Simulation summary

rev-vdW-DF2 gives the band of the symmetric N-H stretch of NH2 bonded to Mo (one mode per cell) at the reacting site after the step N-MoCl4* + NH3 → N-MoCl3(NH2)* + HCl (earlier: MoCl5 binds at N-H and loses Cl as HCl; one surface proton had also moved) on β-Si3N4(0001) with 6.0 NH2 and 6.0 NH per nm² (1.5 nm² cell) (remark: not checked against measurements; the product may have lower forms) an IR intensity per cell with the field normal to the surface of 3.2 km/mol.